{"formula": "ThSi2", "sg": "I41/amd", "xc": "DFT (LDA)", "electronic density of states near the Fermi level (within about 0.2 eV) [states/eV per atom]": 0.716}
{"formula": "NbSnS2Se2", "sg": "Pm", "case": "2D sheet, layer count 1", "xc": "rev-vdW-DF2", "electronic density of states near the Fermi level (within about 0.2 eV) [states/eV per atom]": 0.387}
{"formula": "(001)-oriented ordered In0.5Ga0.5Bi surface", "sg": "P-4m2", "case": "slab thickness = 14.2 Å", "xc": "DFT (LDA)", "remark": "doubtful: the k-mesh, or the interpolation on it, may be too coarse", "electronic density of states near the Fermi level (within about 0.2 eV) [states/eV per atom]": 0.321}
{"formula": "Hf4CN2", "sg": "I-4m2", "case": "(100) surface, 9.0 Å film", "xc": "DFT-PBE", "electronic density of states near the Fermi level (within about 0.2 eV) [states/eV per atom]": 0.453}
{"formula": "NbSe2", "sg": "P63/mmc", "case": "sheet, 3 layers", "xc": "rSCAN", "electronic density of states near the Fermi level (within about 0.2 eV) [states/eV per atom]": 0.608}
{"formula": "Al2Cu", "sg": "Immm", "case": "(001) surface, 12.4 Å film", "xc": "DFT-PBEsol", "electronic density of states near the Fermi level (within about 0.2 eV) [states/eV per atom]": 0.318}
{"formula": "(110)-oriented L10 NiFe surface", "sg": "P4/mmm", "case": "slab thickness = 8.7 Å", "xc": "DFT-PBEsol", "electronic density of states near the Fermi level (within about 0.2 eV) [states/eV per atom]": 0.875, "spin polarization near the Fermi level [%]": -58.30, "largest atomic spin magnetic moment [μB]": 2.903}
{"formula": "zirconium carbosulfide MAX phase", "xc": "DFT (LDA)", "electronic density of states near the Fermi level (within about 0.2 eV) [states/eV per atom]": 0.194}
{"formula": "Ru", "sg": "Fm-3m", "case": "(001) surface, 3.8 Å film", "xc": "DFT (LDA)", "electronic density of states near the Fermi level (within about 0.2 eV) [states/eV per atom]": 1.889}
{"formula": "(11-20)-oriented InScNBi surface", "sg": "P3m1", "case": "slab thickness = 3.6 Å", "xc": "revPBE", "remark": "doubtful: the cells may differ in a second way, such as a distortion that only some of them made, so their differences needn't come from the stated change", "electronic density of states near the Fermi level (within about 0.2 eV) [states/eV per atom]": 0.538}
{"formula": "HfWCo2Si2", "sg": "Pmc21", "case": "(010) surface, 7.1 Å film", "xc": "AM05", "electronic density of states near the Fermi level (within about 0.2 eV) [states/eV per atom]": 0.993}
{"formula": "(001)-oriented rock-salt tantalum carbide surface", "sg": "Fm-3m", "case": "slab thickness = 6.7 Å", "xc": "MS2", "electronic density of states near the Fermi level (within about 0.2 eV) [states/eV per atom]": 0.302}
{"formula": "(001)-oriented cubic palladium diselenide surface", "case": "slab thickness = 12.5 Å", "xc": "DFT-PBEsol", "electronic density of states near the Fermi level (within about 0.2 eV) [states/eV per atom]": 0.454}
{"formula": "(001)-oriented pyrite-type platinum dibismuthide surface", "case": "slab thickness = 3.4 Å", "xc": "DFT-PBE", "electronic density of states near the Fermi level (within about 0.2 eV) [states/eV per atom]": 0.504}
{"formula": "CoNi2Si6", "sg": "P-3m1", "xc": "vdW-DF", "electronic density of states near the Fermi level (within about 0.2 eV) [states/eV per atom]": 0.177}
{"formula": "MnFe6", "sg": "C2/m", "xc": "DFT-PBEsol", "remark": "doubtful", "electronic density of states near the Fermi level (within about 0.2 eV) [states/eV per atom]": 1.669}
{"formula": "(0001)-oriented rhombohedral antimony surface", "sg": "R-3m", "case": "slab thickness = 14.7 Å", "xc": "r²SCAN+D3(BJ)", "electronic density of states near the Fermi level (within about 0.2 eV) [states/eV per atom]": 0.094}
{"formula": "(001)-oriented gold surface", "sg": "I4/mmm", "case": "slab thickness = 7.2 Å", "xc": "WC+SOC", "remark": "doubtful", "electronic density of states near the Fermi level (within about 0.2 eV) [states/eV per atom]": 0.333}
{"formula": "(001)-oriented WMo2Si6 surface", "sg": "Immm", "case": "slab thickness = 9.6 Å", "xc": "RPBE", "electronic density of states near the Fermi level (within about 0.2 eV) [states/eV per atom]": 0.497}
{"formula": "ordered NiSe0.5Te0.5", "sg": "R3m", "case": "2D sheet, 2-layer slab", "xc": "PBE+D3(BJ)", "electronic density of states near the Fermi level (within about 0.2 eV) [states/eV per atom]": 0.801}
{"formula": "(111)-oriented L12 AuCu3 surface", "case": "slab thickness = 8.6 Å", "xc": "DFT-PBE", "electronic density of states near the Fermi level (within about 0.2 eV) [states/eV per atom]": 0.300}
{"formula": "WC-type niobium nitride", "xc": "DFT-r2SCAN", "electronic density of states near the Fermi level (within about 0.2 eV) [states/eV per atom]": 0.091}
{"formula": "(001)-oriented MnP-type PdSn surface", "case": "slab thickness = 12.6 Å", "xc": "DFT-PBE", "electronic density of states near the Fermi level (within about 0.2 eV) [states/eV per atom]": 0.461}
{"formula": "(110)-oriented indium bismuthide surface", "sg": "F-43m", "case": "slab thickness = 14.2 Å", "xc": "rVV10", "remark": "doubtful", "electronic density of states near the Fermi level (within about 0.2 eV) [states/eV per atom]": 0.051}